When Cr substituting for Te (site 5 of 5) in Ga7Te10 (R32) (1 in 20) is calculated with HSE06, the length of lattice vector a is 14.38 angstrom, the unit-cell edge length c is 17.81 angstrom, the mean distance between the dopant and its 3 nearest neighbours is 2.805 angstrom and the volumetric strain based on volume per atom is -4.459 %.

When the (100) surface of CuBiSF2 (Cmcm) (7.7 Å film) is calculated with r²SCAN, the theoretical energy gap is 2.26 eV.

When the (112̄0) surface of Al₂AgPtTi₂ (P6̄m2) (8.8 Å film) is calculated with LDA, the theoretical energy gap is 0.00 eV.

We ran r²SCAN on the (112̄0) surface of Zr₃O (P6₃22) (5.6 Å film) and found that its vacuum work function is 3.12 eV.